First-principles data

Q: What does r2SCAN+rVV10 give for Nb2Ir2GaSb [I-42d] (remark: doubtful)?
A: The average electron effective mass is 0.27 m0.